Calculated properties

Calculations on an O atom (bonded to 3 In; to 3 In and 1 Zn without the defect; 3.10 Å from the defect) at interstitial H (charge +1; as a hydroxyl; nearest metals Zn at 2.3 Å, In at 2.5 Å, In at 2.5 Å, In at 2.7 Å and In at 2.8 Å) in non-crystalline In-Zn oxide of metal composition In:Zn = 1:3 with DFT-r2SCAN (remark: not checked against measurements; a learned potential made the glass; without the cell's charged background, about 0.2 eV higher per unit of positive charge; with the core hole its sign may differ) yield an initial-state O 1s core-level shift (CLS) from the mean O binding energy in the defect-free film of -0.31 eV and an initial-state O 1s core-level binding energy shift relative to the same atom in the defect-free structure of 0.15 eV. Calculations on the reactant complex of the gas-phase ligand exchange MoOF4 + Al(N(CH3)2)3 → MoO(N(CH3)2)F3 + Al(N(CH3)2)2F (singlet) with ωB97M-V//ωB97X-D3(BJ) (remark: not checked against measurements) yield a H(298 K) − ΣH(free reactants, 298 K) of -98.3 kJ mol⁻¹. Calculations on GaAlAs2 (P-4m2) with Mg on 12.5% of the Al sites (1.4×10²¹ cm⁻³) (ordered alloy, periodic array of neutral dopants, at the undoped r2SCAN lattice, no spin-orbit coupling) with LAK on r2SCAN geometries (remark: not checked against measurements) yield a band velocity at the Fermi surface normalized to the undoped band's (corrected for the dopant array's band folding) of 0.93, a spectral weight of the band crossing EF after unfolding of 81 %, a site-projected band weight on Mg (Fermi surface) of 1.5 % and a host band weight on the substitution site before doping (at the Fermi surface) of 1.1 %. With optB88-vdW//rev-vdW-DF2, we obtain for an adlayer of AlF on Al-terminated NiAl(100) (1.0 nm² cell) (remark: not checked against measurements; lies above a mixture of thinner and denser layers in rev-vdW-DF2) a coverage-averaged adsorption energy at 6.0/nm², per adsorbate, negative when stable of -2.13 eV. Calculations on monolayer Al2SSe2 in the α-In2Se3 structure with atomic sequence S–Al–Se–Al–Se from bottom to top (the polar form is the one with its fourfold metal below, in the reversed form with its fourfold metal above, on the polar form's lattice) with DFT (LDA) (remark: not checked against measurements) yield a VBM relative to the vacuum level above of -4.948 eV and a conduction band minimum relative to the top vacuum level of -3.245 eV. Calculations on an In atom (neighbours O at 2.06, 2.08, 2.29 and 2.35 Å; H at 1.75 Å; nearest metal Zn at 3.14 Å; 1.75 Å from the defect) at an O vacancy holding one H (charge -1; as H on metal; the missing O was bonded to 4 In; nearest metals In at 2.1 Å, In at 2.1 Å, In at 2.5 Å, In at 2.6 Å and In at 2.8 Å) in a-In–Ga–Zn–O with cation ratio In:Ga:Zn = 3:1:1 with HSE06 on r2SCAN geometries (remark: such values missed their lab check, which had only other elements; a learned potential made the glass; it may ionize in a larger cell; metals trap two of the electrons, and in HSE06 such forms are almost never as stable as charge +1; the sign means little, as η is near 1) yield a C_Q(¹¹⁵In) of 291 MHz and a quadrupole asymmetry parameter η of 0.94. Calculations on Ag on C's site in HfC [Fm-3m] with DFT-r2SCAN (remark: not checked against measurements) yield a solution energy of Ag relative to bulk Ag and diamond of 5.29 eV. Calculations on the MoF6* → MoF5* + F* step on Si-terminated t-MoSi2(112) at a N(CH3)2 precoverage of 3.2 nm⁻² (1.24 nm² cell) with RPBE//rev-vdW-DF2 (remark: any barrier to entering the layer is left out; the saddle is mainly another motion than the bond's breaking) yield a transition-state energy relative to the gas-phase reactant of -0.66 eV. Calculations on an O atom (in C2H3O; bonded to C, and to 3 Ta of the surface) of reacted acetic acid (split into C2H3O (on Ta), O (on Ta) and H (on Ta)) on bare θ-TaN(0001), ending in Ta (coverage 1.12 per nm²) with RPBE ΔSCF on r2SCAN+rVV10 geometries (remark: not checked against measurements; the surface is metastable, as it has a lower form; other products may be lower) yield an O 1s BE shift (after adding the work function of the surface without adsorbates, reference: O attached to C in AcOH vapor) of -0.87 eV. Calculations on an O atom (of a hydroxyl; neighbours In at 2.23 Å (which has 4 O), In at 2.28 Å (6 O), In at 2.40 Å (6 O); H at 0.978 Å; 0.98 Å from the defect) at an O vacancy holding two H (charge +2; as one H on metal and a hydroxyl; the missing O was bonded to 2 In and 1 Ga; nearest metals Ga at 1.8 Å, In at 2.1 Å, In at 2.5 Å, Ga at 2.9 Å and Zn at 3.1 Å) in a-In–Ga–Zn–O with cation ratio In:Ga:Zn = 2:3:1 with DFT-r2SCAN (remark: such values missed their lab check; a learned potential made the glass) yield a nuclear quadrupole coupling constant C_Q of ¹⁷O of -4.87 MHz and a quadrupole asymmetry parameter η of 0.44. Calculations on PF3* on CsCl-structured RuSi(110), Ru/Si-terminated, precovered with 12.3 Si nm⁻² (0.97 nm² cell) with rev-vdW-DF2 yield a minimum adsorbate–surface P–Si distance of 2.27 Å and a maximum F-P bond length within the adsorbate of 1.72 Å. Calculations on a Ga atom (neighbours O at 1.83, 1.86 and 2.02 Å; H at 1.95 Å; nearest metal Ga at 2.59 Å; 1.85 Å from the defect) with the most spin in its sphere at an O vacancy holding one H (charge 0; as H on metal; the missing O was bonded to 3 Ga; nearest metals Ga at 1.8 Å, Ga at 1.9 Å, Ga at 2.5 Å, Ga at 3.0 Å and Zn at 3.0 Å) in amorphous Ga-Zn oxide (Ga:Zn = 5:1) with LAK on r2SCAN geometries (remark: not checked against measurements; a learned potential made the glass; the isotropic part lacks core polarization; this form is never the stable one in HSE06) yield an isotropic component of the ⁶⁹Ga hyperfine coupling tensor of 1550 MHz, a smallest-magnitude ⁶⁹Ga A-tensor principal value of 1474 MHz, a principal value of A(⁶⁹Ga) with the second-largest magnitude of 1482 MHz and a largest-magnitude principal component of the gallium-69 hyperfine interaction of 1693 MHz. Calculations on the reaction O-H* + O-GaMe2* → (O)2GaMe* + CH4 (later ligand exchange; following O-H* + GaMe3 → O-GaMe2* + CH4; the grafted Ga is bonded to one O and one OH of the surface) on OH-terminated α-Al2O3(0001) with a bridging-OH coverage of 15.3 per nm² (1.37 nm² cell) with rev-vdW-DF2//r2SCAN+rVV10 (remark: not checked against measurements) yield a best-site reaction energy, products separated of -0.79 eV. With RPBE//r2SCAN+rVV10, we obtain for the reaction O(surface) + H2S(g) → S(surface) + H2O(g) on initially bare α-quartz SiO2(0001), closed by siloxane bridges, after replacing 3.5 O per nm² by S (1.44 nm² cell) (remark: not checked against measurements) a mean reaction energy between zero coverage and this coverage of 0.95 eV and an average reaction energy from 2.8 per nm² to this coverage of 0.18 eV. With harmonic transition-state theory on RPBE//rev-vdW-DF2, we obtain for SiHCl3* → SiCl3* + H* over Ni/Si-terminated NiSi(111) carrying 1.9 dmap/nm² (1.54 nm² cell, dmap: 1-dimethylamino-2-propoxide) (remark: the layer has a lower arrangement that the search missed; the barrier may be too low, as DFT didn't follow the whole path; may be too fast, as any rise to the separated fragments isn't counted; the reactant is unbound in this method, so this means little) a decadic logarithm of the forward rate coefficient in s⁻¹ at 200 °C of 2.4, a decadic logarithm of the forward rate coefficient in s⁻¹ at 300 °C of 4.2 and a decadic logarithm of the forward rate coefficient in s⁻¹ at 400 °C of 5.5. With HSE06 (partly with r2SCAN force constants) + T-matrix and Boltzmann transport, we obtain for the Cr interstitial (Cr_i) in 3C-SiC [#216] (charge +1, 5 unpaired electrons, no free-carrier scattering, 1e20 defects/cm³) (remark: the same calculation in r2SCAN missed its lab check on dopants that give free carriers; the defect's scattering is probably a little low; leaves out scattering by the defect's spin or reorientation; may not be converged in the phonon mesh) a κL (300 K, massless defect, IFC perturbation only) of 321 W/m-K. Calculations on an O atom (bonded to 1 Ga and 2 Zn at 1.85 to 1.92 Å) in non-crystalline Ga-Zn oxide of metal composition Ga:Zn = 1:2 (defect-free, quenched sample 6) with DFT-r2SCAN (remark: such values missed their lab check; a learned potential made the glass) yield a nuclear quadrupole coupling constant C_Q of ¹⁷O of 4.60 MHz and a quadrupole asymmetry parameter η of 0.41. With DFT-HSE06, we obtain for polar Pca2₁ Hf0.5Zr0.5O2 containing Ho on 18.8% of cation sites together with compensating O-site vacancies on 4.69% of O sites (stress-free, one quasi-random Hf13Zr13Ho6O61 cell, single domain, axis 1 the long one and 3 along the polarization as counted from fluorite) (remark: not checked against measurements; the polar phase is strongly distorted; a more distorted form of the stress-free polar phase is lower; functionals disagree widely) a d33 of -0.2 pm/V and a clamped-film piezoelectric coefficient d33,f along c of -0.42 pm/V. Calculations on Mn at the Σ3 (112)[1-10] symmetric tilt grain boundary in fcc Cu (substituting for Cu, 6.39 solute atoms per nm²) with r2SCAN + Landauer transport (remark: this method missed its lab check on pure metals' clean boundaries; what a magnetic solute adds depends strongly on the functional; may not be converged) yield a specific resistance of the spin-up channel of 0.221 fΩ m² and a spin-down channel area-specific resistance of 0.872 fΩ m². With rev-vdW-DF2, we obtain for Co(CO)3(NO)* ⟶ Co(CO)3* + NO* on Co/Si-terminated CoSi(100) with a CH3 areal density of 5.1 per nm² (1.17 nm² cell) (remark: this method missed its lab check on clean surfaces' barriers; the barrier may be too high, as the path starts above the reactants' lowest state; the saddle has no imaginary mode on a rigid slab; the surface itself rearranges; the layer rearranges into a higher form than its reference, and a lower one may exist; any barrier to entering the layer is left out; further bonds break past the saddle) a transition-state energy relative to the gas-phase reactant of -1.62 eV. Calculations on a free-standing (111) film of 5 cation layers cut from cubic (Fm-3m) ZrO2 (with 2 × (O replaced by NH) on each face per 45 Å² cell) with r2SCAN+rVV10 (remark: not checked against measurements; the film left that phase as it relaxed, and what it became depends on the search) yield an effective coordination number in cation layer 1 from the surface, averaged over both faces of 6.3, an effective coordination number in cation layer 2 from the surface, averaged over both faces of 7.1 and an effective coordination number in cation layer 3 from the surface, averaged over both faces of 7.0. Calculations on an In atom (bonded to 6 O; 2.61 Å from the defect) at interstitial H (charge -1; as a hydroxyl; nearest metals Zn at 2.5 Å, In at 2.6 Å, In at 2.7 Å, In at 2.7 Å and In at 2.7 Å) in amorphous InGaZnO4 cooled from the melt at 3 K/ps with LAK on r2SCAN geometries (remark: such values missed their lab check, which had only other elements; a learned potential made the glass; metals trap two of the electrons, and in HSE06 such forms are almost never as stable as charge +1; includes a lasting rearrangement of the glass; the sign means little, as η is near 1) yield a C_Q(¹¹⁵In) of -158 MHz. Calculations on an O atom (bonded to 3 Hf at 2.01 to 2.14 Å; 2.9 Å from the defect's centre; 2.4 Å into the amorphous HfO2 from the interface) at an O vacancy with added 2 H (charge 0; 0.6 Å into the amorphous HfO2 from the interface) in a stack of a-HfO2-coated a-SiO2 with r2SCAN ΔSCF on HSE06 geometries (remark: atoms' shifts narrowly missed their lab check; one small model of the interface; includes a wider rearrangement of the stack) yield an O 1s binding energy shift relative to the average inside the defect-free amorphous HfO2 of -0.01 eV. With r2SCAN+rVV10, we obtain for the band of the antisymmetric Mo-O stretch of O bonded to Hf and Mo (2 modes per cell) at the reacting site before the step O-H* + O-MoO2Cl* → (O)2MoO2* + HCl (earlier: MoO2Cl2 binds at O-H and loses Cl as HCl) on hydroxylated m-HfO2(-111) surface (OH coverage: 2.3 nm⁻² terminal, 2.3 nm⁻² bridging) (1.3 nm² cell) (remark: such values missed their lab check in r2SCAN+rVV10; other bonds also changed, which the equation doesn't show) a harmonic band position averaged over modes with intensities as weights of 820 cm-1 and a vibrational wavenumber in the harmonic approximation with hydrogen exchanged for deuterium of 824 cm-1.